Within r2SCAN, AgYSrSe₃ in Cmcm is found to have a theoretical density of 5.595 g/cm³, a mean nearest-neighbour distance of 2.743 Å, a cell length a of 4.182 Å, a lattice parameter b of 13.82 Å, a c lattice constant of 10.71 Å and an average distance from the Y site to its 6 nearest neighbors of 2.923 Å. CdCa₃ in Pm3̄m was studied in r2SCAN, where its theoretical density equals 2.829 g/cm³, its mean nearest-neighbour distance equals 3.641 Å, its cell length a equals 5.150 Å and its average distance from the Cd site to its 12 nearest neighbors equals 3.641 Å.